DFT results

According to rev-vdW-DF2, trigonal Sc$_2$Ge$_2$Se$_5$ (space group P-3m1, #164) has a cell volume per atom of 23 A^3/atom.
According to CHGNet 0.3.0 (machine-learned potential), MgZrOs2C4 (space group P4mm) (-2% biaxial strain in the (110) plane) has a cell volume per atom of 12 A^3/atom.